First-principles data

zero-bias MIM junction of FE Hf0.5Zr0.5O2(001) (Pca2_1) with W(111) on both sides, film: 8 cation layers, ordered alloy, single domain, electrodes: BCC W strained to film, interfaces: abrupt, polarization reference: cubic fluorite by TASK on r2SCAN+rVV10 geometries (remark: not checked against measurements; the electrode is strained by up to 6.7%) → electric field across the film thickness (negative when opposing the polarisation) 5.8 MV/cm